First-principles data

HfGe2 (010) (Cmcm) grown on HgF2 (110) (Fm-3m) by r2SCAN+rVV10 (remark: this method failed a lab check: work of separation) -> work of separation (WoS) 3.74 J m-2